Q: What does MGGAC give for BeS4TeZn4 (R3m, #160) (-3.6% uniaxial strain along [11-20])?
A: The calculated Eg (direct) is 0.967 eV.

Q: What does PBEsol give for LiNaSe3Zr (C2/m, #12) (+0.8% biaxial strain in the (001) plane)?
A: The strain energy per atom is 0.773 meV atom⁻¹ and the mean in-plane stress σ∥ (positive = tensile) is 0.704 GPa.

Task: estimate the PET-OMAD-S (machine-learned potential) result for AlSc2Zn (P4/mmm, #123) (+3% biaxial strain in the (110) plane, other dimensions held).
Answer: strain energy per atom 18.07 meV atom⁻¹ and mean in-plane stress σ∥ (positive = tensile) 4.898 GPa

Task: estimate the GW (G0W0 from r2SCAN) result for MgAs2O6 (P-31m).
Answer: calculated VBM–CBM gap 6.08 eV